Formula; Symmetry; Functional; Result
TaCoCuAl; F-43m, cubic; DFT-r2SCAN; cohesive energy with spin-orbit coupling 5.16 eV/atom
BaGa2Al2; P4/nmm, tetragonal; DFT-r2SCAN; "mean Bader charge (Ba) 1.17 e; mean Bader charge (Ga) -1.34 e; mean Bader charge (Al) 0.75 e"
CaInAs; P4/nmm, tetragonal; r²SCAN+rVV10; "states at the Fermi level per eV per atom of its element (Ca 3d) 0.091; states at the Fermi level per eV per atom of its element (In 5s) 0.059; states at the Fermi level per eV per atom of its element (In 5p) 0.22; states at the Fermi level per eV per atom of its element (As 4s) 0.003; states at the Fermi level per eV per atom of its element (As 4p) 0.45"
SrCaCuGe2Si; Fmmm; DFT-r2SCAN; "colour CIELAB (L*) 73; colour CIELAB (a*) -1; colour CIELAB (b*) -2; colour CIELAB (C*) 3"
CoZrBr6; C2/c, monoclinic; DFT-HSE06; computed least direct gap 3.53 eV
Ag2Ga3Al4; C2/m, monoclinic; DFT-r2SCAN; computed band gap 0.00 eV
K3GaSb2; Ibam, orthorhombic; r²SCAN+rVV10; "electron density of states mass 0.99 m_e; effective density of conduction states at 300 K 2.5e+19 per cm³; distance to the next conduction band 0.58 eV; hole mass 1.7 m_e; hole density of states mass 3.6 m_e; effective density of valence states at 300 K 1.7e+20 per cm³"
niobium(V) oxytriiodide (NbOI3); C2, monoclinic; r²SCAN+rVV10; "bulk over shear modulus 1.57; longitudinal sound speed 2.49 km/s; transverse sound speed 1.46 km/s; mean sound speed 1.62 km/s; Debye temperature 153 K; minimum lattice thermal conductivity 0.30 W/(m K)"